## NaBaAgSnSe4 [I-4, #82]
mBEEF results
electron effective mass m*: 0.29 m₀

## TlF, (010) film, t ≈ 9 Å, outermost Tl atoms replaced with In
HSEsol results
calculated electronic band gap: 2.90 eV